Calculated properties

Formula  Space group  System  Functional  Result
Y2WN4  Pnma  no spin  r2SCAN meta-GGA  density 6.43 g/cm³; cohesive energy 6.56 eV/atom
Ba3RuP3  P-1  -  r2SCAN meta-GGA  density 4.84 g/cm³; energy above competing phases 277 meV/atom; cohesive energy 4.15 eV/atom; states at Fermi level 0.33 per eV per atom
Mn2Co4Ga  R-3m  -  r2SCAN meta-GGA  density 8.56 g/cm³; energy above competing phases 30 meV/atom; cohesive energy 4.19 eV/atom; states at Fermi level 0.57 per eV per atom
CrWO2Cl4  C2/m  -  r²SCAN+U+rVV10  density 4.47 g/cm³; energy above competing phases 66 meV/atom
DyMo4Fe8  I4/mmm  -  r2SCAN meta-GGA  density 8.95 g/cm³; energy above competing phases 74 meV/atom; states at Fermi level 0.62 per eV per atom
Ni4Mo11N16  P3m1  -  r2SCAN meta-GGA  density 8.20 g/cm³; cohesive energy 5.50 eV/atom; states at Fermi level 0.21 per eV per atom
InC2  P4_2/mmc  -  r²SCAN+rVV10  density 3.66 g/cm³; energy above competing phases 1068 meV/atom; cohesive energy 4.95 eV/atom; states at Fermi level 0.13 per eV per atom
WGa  P4/nmm  -  r2SCAN meta-GGA  density 13.71 g/cm³; energy above competing phases 150 meV/atom; cohesive energy 5.31 eV/atom; states at Fermi level 0.41 per eV per atom
RbCeHgO3  Cm  -  r2SCAN meta-GGA  density 6.68 g/cm³; energy above competing phases 63 meV/atom; cohesive energy 4.56 eV/atom
NiHf2GeTe5  R3m  -  r²SCAN+rVV10  density 7.34 g/cm³; energy above competing phases 52 meV/atom; cohesive energy 4.55 eV/atom; states at Fermi level 0.13 per eV per atom
Y2ScNi2Bi5  P-4m2  -  r²SCAN+rVV10  density 9.34 g/cm³; energy above competing phases 34 meV/atom; cohesive energy 4.18 eV/atom; states at Fermi level 0.42 per eV per atom
KMoAsS  R3m  -  r²SCAN+rVV10  density 4.99 g/cm³; energy above competing phases 88 meV/atom; cohesive energy 4.00 eV/atom
BaNi3Se4  P-1  no spin  r2SCAN meta-GGA  density 6.24 g/cm³; cohesive energy 4.02 eV/atom; states at Fermi level 0.458 per eV per atom
ScHf3N5  Cm  no spin  r2SCAN meta-GGA  density 9.32 g/cm³; cohesive energy 7.13 eV/atom
NiTi2V2N3  P6_3/mmc  -  r2SCAN meta-GGA  density 6.09 g/cm³; energy above competing phases 120 meV/atom; cohesive energy 5.99 eV/atom; states at Fermi level 0.57 per eV per atom
SnMo3SiN5  P-3  no spin  r²SCAN+rVV10  density 7.08 g/cm³; cohesive energy 5.64 eV/atom; states at Fermi level 0.321 per eV per atom